Computed values

[HISS] Pd6CuAg3Sb2 [Cm, No. 8] (remark: doubtful: it includes the strain energy of another functional's geometry): mixing enthalpy with respect to Cmmm Pd3Ag2Sb and Cmmm Pd3Cu2Sb = 14.29 meV/atom
[MACE-MPA-0 (machine-learned potential)] MnSn4Te2Se3 [Cm, No. 8]: highest Γ-point phonon frequency of the simulation cell = 161.9 cm⁻¹, mixing enthalpy with respect to I4 MnSn4Te5 and I4 MnSn4Se5 = 11.05 meV/atom
[r²SCAN] ScTeSe(010) surface [Cmcm, No. 63], 7.2 Å film: work function Φ = 6.2 eV
[BEEF-vdW] GaAl2As3 [Cmc21], neutral Ga vacancy, 72-atom cell (remark: doubtful: the moment doesn't fit the electron count, so bands are partly filled on this k-mesh): net spin magnetic moment per cell = 1.749 Bohr magnetons, max. atomic spin moment ms = 0.247 Bohr magnetons
[GGA-PBEsol] LiGaMn2O6 [R3, No. 146], Vac_Li^× defect, 40-atom cell: theoretical largest eigenvalue gap in the neighborhood of the Fermi level = 0.796 eV, theoretical HOMO-LUMO energy gap ΔEHL = 0.000 eV
[HSE06] Y10FeNiTe8 [P4/m, No. 83] (remark: doubtful: the cell and its end members may not have kept one structure): mixing enthalpy with respect to I4/m Y5NiTe4 and I4/m Y5FeTe4 = 2.523 meV/atom
[GGA-PBEsol] Sc3AgAl3Ge2 [P31m, No. 157], Al_Sc^× defect, 27-atom cell, from the pure elements: formation energy = 2.1 eV
[r²SCAN] Mg3BN3 [P63/mmc, No. 194], W_Mg defect (3-fold site), 1 in 24 (remark: doubtful: the moment doesn't fit the electron count, so bands are partly filled on this k-mesh): net spin magnetic moment per cell = 1 Bohr magnetons, max. atomic spin moment ms = 0.540 Bohr magnetons
[HSE06] Pd2InSb(001) surface [P21/c, No. 14], 15.4 Å film (remark: doubtful: it includes the strain energy of another functional's geometry): specific surface energy = 1.2 J/m²
[PBEsol+SOC] Fr2ZnTe2 [C2/c, No. 15], As_Te defect, 1 in 12: net spin magnetic moment per cell = 0.959 Bohr magnetons, max. atomic spin moment ms = 0.294 Bohr magnetons, largest single-atom μ_orb (magnitude) = 0.031 Bohr magnetons
[GGA-PBEsol] Y2PtTe, (11-20) slab, about 10 Å thick (on the ordered crystal's own axes), with Ir for the outermost Pt: DOS within ~0.2 eV of EF = 0.628 states/eV per atom
[r²SCAN+SOC] ZrVS4(010) surface [Pc, No. 7], 6.0 Å film: specific surface energy = 0.3 J/m²
[GGA-PBEsol] La2Pd4InAl [P-3m1, No. 164], Sn_In defect, 1 in 4: DOS within ~0.4 eV of EF = 0.554 states/eV per atom
[HSE06] Ca8Bi5S [I-4, No. 82], Pb_Bi defect (site 1 of 2), 1 in 10: DOS within ~0.4 eV of EF = 0.289 states/eV per atom
[r²SCAN] Ba2La2SbAs [Cmcm, No. 63]: E_form = -1.1 eV atom⁻¹
[LDA] YGeS(101) surface [P4/nmm, No. 129], 10.3 Å film: theoretical band gap = 0.0 eV